1. Nb2AlB6 in P6/mmm: r2SCAN formation energy from the elements -0.51 eV per atom
2. Co2Cu in P-3m1: r2SCAN main component V_zz of the EFG tensor at Co 1.80 ×10²¹ V/m², Co-site field-gradient asymmetry parameter 0.00, Co quadrupolar coupling constant C_Q (absolute value) 18.3 MHz, highest NQR transition frequency for Co 3.93 MHz, main component V_zz of the EFG tensor at Cu -0.46 ×10²¹ V/m², Cu-site field-gradient asymmetry parameter 0.00
3. NpTi2O6 in C2/m: r2SCAN formation energy from the elements -3.46 eV per atom
4. I-AuBr: HSE06 calculated electronic band gap 2.45 eV